Simulation summary

crystal  symmetry  theory  formation enthalpy [eV atom⁻¹]
CoZn2Al6  I4/mmm  DFT (r2SCAN)  -0.10